Sn2Se3S in #6 | r2SCAN+rVV10 | c_v at 298 K: 0.280 J g⁻¹ K⁻¹
Ba2Zn7F18 in P-1 | DFT (r2SCAN) | c_v at 298 K: 0.549 J g⁻¹ K⁻¹
KSmSe2 in #166 | r2SCAN+rVV10 | c_v at 298 K: 0.278 J g⁻¹ K⁻¹
Mg4ZnO5 in #12 | DFT (r2SCAN) | c_v at 298 K: 0.779 J g⁻¹ K⁻¹
Tl2GeS3 in P-1 | r2SCAN+rVV10 | c_v at 298 K: 0.241 J g⁻¹ K⁻¹
HZO (HfZrO4) in #2 | DFT (r2SCAN) | c_v at 298 K: 0.338 J g⁻¹ K⁻¹
GdMoO4Cl in #12 | DFT (r2SCAN) | c_v at 298 K: 0.392 J g⁻¹ K⁻¹
TlCuHfSe3 in #63 | DFT (r2SCAN) | c_v at 298 K: 0.212 J g⁻¹ K⁻¹
titanium tetrachloride (TiCl4) in #14 | r2SCAN+rVV10 | c_v at 298 K: 0.590 J g⁻¹ K⁻¹
LiRhF6 in #148 | DFT (r2SCAN) | c_v at 298 K: 0.723 J g⁻¹ K⁻¹
CsGaTiO4 in #8 | DFT (r2SCAN) | c_v at 298 K: 0.430 J g⁻¹ K⁻¹
C5A3 (pentacalcium trialuminate) | DFT (r2SCAN) | c_v at 298 K: 0.752 J g⁻¹ K⁻¹
Rb2MnCrS4 in #70 | r2SCAN+rVV10 | c_v at 298 K: 0.448 J g⁻¹ K⁻¹
AuSeO3 in #2 | r2SCAN+rVV10 | c_v at 298 K: 0.293 J g⁻¹ K⁻¹
Cs2Rb2ZnBi2 in #166 | r2SCAN+rVV10 | c_v at 298 K: 0.188 J g⁻¹ K⁻¹
CoB4O7 in Cmcm | r2SCAN+U | c_v at 298 K: 0.697 J g⁻¹ K⁻¹